| formula | case | method | remark | log10 of the reactive uptake coefficient at 400 °C |
|---|---|---|---|---|
| Mo(110) with a (2×1) array of threefold-coordinated O adatoms at a coverage of 0.5 ML | reaction MoCl5 → MoCl4* + Cl* at a full inhibitor layer of (dimethylamino)trimethylsilane (bound by SiMe3(NMe2) → SiC3H9* + C2H6N*; 1.1 per nm²), less one molecule per cell,, in-plane cell area 1.82 nm², pressure of the gas 10 Pa | transition-state theory on optB88-vdW//r2SCAN+rVV10 | not checked against measurements; an upper limit; with estimated vibrations | 0.0 |